Calculated properties

With r2SCAN+rVV10, we obtain for Cd₂CP₂O₆Cl₂·5H₂O(001) (space group P1̄) a specific surface energy of 0.21 J m⁻².
With r2SCAN meta-GGA, we obtain for GeOs(201) (space group P2₁3) a specific surface energy of 1.88 J m⁻².